First-principles data

* Ti2CrRh in P4/mmm, neutral Ti(Cr), periodic cell with 32 atoms: r²SCAN mean outward displacement of first-shell atoms from the defect site 0.073 angstrom, largest displacement magnitude among host-lattice atoms 0.074 angstrom
* (100)-oriented Sr2MnTeO6 surface in I4/m, film thickness 5.6 Å: HISS (remark: not the ground state) maximum site-projected spin moment 2.702 μ_B